Computed values

Q: What does r2SCAN on HSE06 geometries give for a B dopant on an Al site adjacent to a vacant Al site in aluminum nitride (AlN) (q = 0, S = 3/2, approximately C1 symmetry)?
A: The total spin-up minus spin-down population of the Al atoms is 0.01 electrons, the total spin-up minus spin-down population of the B atoms is -0.01 electrons and the total spin-up minus spin-down population of the N atoms is 3.00 electrons.

Q: What does r2SCAN on HSE06 geometries give for an Al dopant on a Zn site adjacent to the O self-interstitial in indium gallium zinc oxide (InGaZnO$_4$) in P2/m (S = 1/2 center in charge state 0, symmetry close to C1, host with ordered rows of Ga and Zn) (remark: this charge is never the stable one)?
A: The total spin-up minus spin-down population of the Al atoms is -0.01 electrons, the total spin-up minus spin-down population of the Ga atoms is 0.00 electrons, the total spin-up minus spin-down population of the In atoms is 0.00 electrons, the total spin-up minus spin-down population of the O atoms is 1.00 electrons and the total spin-up minus spin-down population of the Zn atoms is 0.01 electrons.

Q: What does DD-PBE0 on HSE06 geometries give for an Al dopant on a Hf site adjacent to a N dopant on an O site in monoclinic HfO$_2$ in P2$_1$/c (+3 charge state, spin-1/2, at the O site with 3 Hf neighbors at an average distance of 2.08 Å, near-C1 symmetry)?
A: The total spin-up minus spin-down population of the Al atoms is 0.01 electrons, the total spin-up minus spin-down population of the Hf atoms is 0.03 electrons, the total spin-up minus spin-down population of the N atoms is 0.56 electrons and the total spin-up minus spin-down population of the O atoms is 0.39 electrons.

Q: What does HSE06 give for a N dopant on an O site in θ-Al$_2$O$_3$ (0 charge state, spin-1/2, at the O site with 3 Al neighbors at an average distance of 1.79 Å, near-Cs symmetry)?
A: The total spin-up minus spin-down population of the Al atoms is 0.01 electrons, the total spin-up minus spin-down population of the N atoms is 0.85 electrons and the total spin-up minus spin-down population of the O atoms is 0.14 electrons.

Task: estimate the HSE06 result for an Al dopant on a Si site in sinoite (Si$_2$N$_2$O) (+1 charge state, S = 1, near-C1 symmetry).
Answer: total spin-up minus spin-down population of the Al atoms -0.01 electrons, total spin-up minus spin-down population of the N atoms 1.87 electrons, total spin-up minus spin-down population of the O atoms 0.15 electrons and total spin-up minus spin-down population of the Si atoms -0.01 electrons

Q: What does r2SCAN on HSE06 geometries give for an Al dopant on a Si site adjacent to Cu at an interstitial site in alpha-quartz SiO$_2$ (q = -1, S = 1/2, approximately C2 symmetry) (remark: this charge is never the stable one)?
A: The total spin-up minus spin-down population of the Al atoms is 0.00 electrons, the total spin-up minus spin-down population of the Cu atoms is 0.32 electrons, the total spin-up minus spin-down population of the O atoms is 0.45 electrons and the total spin-up minus spin-down population of the Si atoms is 0.22 electrons.

Q: What does HSE06 give for Al on Si's site next to interstitial Ni in diamond cubic Si in Fd-3m (charge 0, spin 1/2, about Cs symmetry)?
A: The total spin-up minus spin-down population of the Al atoms is 0.10 electrons, the total spin-up minus spin-down population of the Ni atoms is 0.47 electrons and the total spin-up minus spin-down population of the Si atoms is 0.43 electrons.

Q: What does r2SCAN on HSE06 geometries give for Al on Ga's site next to interstitial O in β-Ga2O3 in C2/m (charge +1, spin 1/2, on the Ga site with 6 O at a mean 2.00 Å, about C1 symmetry)?
A: The total spin-up minus spin-down population of the Al atoms is 0.00 electrons, the total spin-up minus spin-down population of the Ga atoms is -0.01 electrons and the total spin-up minus spin-down population of the O atoms is 1.01 electrons.

Task: estimate the PBEsol on HSE06 geometries result for Al on Ti's site next to a vacancy of O in rutile TiO2 in P42/mnm (charge 0, spin 1/2, about C1 symmetry).
Answer: total spin-up minus spin-down population of the Al atoms 0.00 electrons, total spin-up minus spin-down population of the O atoms 0.04 electrons and total spin-up minus spin-down population of the Ti atoms 0.96 electrons